Computed values

With LAK ΔSCF on r2SCAN geometries, we obtain for an O atom (neighbours Ga at 1.82 Å (which has 4 O), Ga at 1.89 Å (4 O), In at 2.24 Å (6 O); 1.53 Å from the defect) at an O vacancy (charge +2; the missing O was bonded to 2 Ga and 1 Zn; nearest metals Ga at 1.9 Å, Ga at 2.0 Å, Zn at 2.7 Å, Zn at 2.8 Å and Zn at 3.2 Å) in a-InGaZnO4 cooled at a rate of 3 × 10¹² K/s (remark: not checked against measurements; a learned potential made the glass; without the cell's charged background, about 0.2 eV higher per unit of positive charge) an O 1s core-level binding energy shift relative to the O average in the defect-free film of 0.65 eV.

Calculations on F on O's site next to a vacancy of Si in α-quartz SiO2 (P3221) (charge -3, atom: O with 1 Si at 1.54 Å, 1.8 Å from the defect) with r2SCAN ΔSCF (remark: such values missed their lab check; an unsure alignment) yield a change in oxygen 1s binding energy from its perfect-crystal value of -6.26 eV and an initial-state component of the oxygen 1s XPS chemical shift, referenced to the defect-free host of -5.68 eV.

Calculations on an O atom (neighbours Ga at 1.85 Å (which has 4 O), In at 2.10 Å (5 O), In at 2.19 Å (6 O)) in In-Ga-Zn oxide (amorphous, 3:1:1 metal atomic ratio) (melt-quench model no. 2, without defects) with r2SCAN ΔSCF (remark: not checked against measurements; a learned potential made the glass) yield an O 1s core-level binding energy shift relative to the O average in the defect-free film of 0.33 eV.

With r2SCAN ΔSCF on r2SCAN+rVV10 geometries, we obtain for an O atom (bonded to H and C, and to Ni of the surface) of intact adsorbed CF3COOH on clean NiSi(010) (Pnma setting, b the shortest axis) (θ = 0.89 nm⁻²) (remark: not checked against measurements; the thin slab distorts; the surface is metastable, as it has a lower form; at best metastable, as a reacted form is lower) a ΔBE(O 1s) vs. O bonded to H and C in CF3COOH(g), bare-surface work function added of -3.47 eV, an initial-state part of the O 1s shift (relative to O bonded to H and C in gaseous CF3COOH, after adding the adsorbate-free surface's work function) of -0.44 eV and a final-state (screening) part of the O 1s shift (relative to O bonded to H and C in gaseous CF3COOH, after adding the adsorbate-free surface's work function) of -3.03 eV.

With r2SCAN ΔSCF on HSE06 geometries, we obtain for an O atom (bonded to 2 Si at 1.60 to 1.62 Å with an angle of 116°; 2.6 Å from the defect's centre; 4.1 Å into the amorphous Si2N2O from the interface) at a Si dangling bond (backed by two N and one O) with added OH (charge 0; 3.9 Å into the amorphous Si2N2O from the interface) in a stack of Si2N2O/Si(001) (remark: atoms' shifts narrowly missed their lab check; one small model of the interface) an O 1s core-electron binding energy shift (ΔCEBE), zeroed at the interior average of the amorphous Si2N2O film without the defect of 0.73 eV.

With r2SCAN ΔSCF, we obtain for an O atom (bonded to 4 Hf at 2.05 to 2.22 Å; 2.6 Å from the defect's centre; 4.5 Å into the monoclinic HfO2(010) from the electrode's outer plane) at interstitial O (2.0 Å into the monoclinic HfO2(010) from the electrode's outer plane) in a stack of monoclinic HfO2(010) between TiN(001) electrodes with 3.7 more O per nm² (remark: atoms' shifts narrowly missed their lab check; one small model of the interface; includes a wider rearrangement of the stack) a change in the same atom's O 1s binding energy on introducing the defect of 0.33 eV.

With LAK ΔSCF on r2SCAN geometries, we obtain for an O atom (neighbours Ga at 1.83 Å (which has 4 O), Ga at 1.85 Å (4 O), Ga at 2.12 Å (5 O); 3.38 Å from the defect) at an O vacancy holding one H (charge -1; as H on metal; the missing O was bonded to 3 Ga; nearest metals Ga at 1.8 Å, Ga at 1.9 Å, Ga at 2.4 Å, Ga at 3.3 Å and Ga at 3.6 Å) in Ga2O3 (amorphous) (remark: not checked against measurements; a learned potential made the glass; metals trap two of the electrons, and in HSE06 such forms are almost never as stable as charge +1; without the cell's charged background, about 0.2 eV higher per unit of positive charge) an O 1s core-level binding energy shift relative to the O average in the defect-free film of 0.30 eV.

With r2SCAN ΔSCF, we obtain for an O atom (neighbours Zn at 1.93 Å (which has 4 O), Zn at 1.94 Å (4 O), In at 2.01 Å (5 O), Zn at 2.16 Å (5 O)) in In-Ga-Zn oxide (amorphous, 4:1:1 metal atomic ratio) (melt-quench model no. 1, without defects) (remark: not checked against measurements; a learned potential made the glass) an O 1s core-level binding energy shift relative to the O average in the defect-free film of 0.02 eV.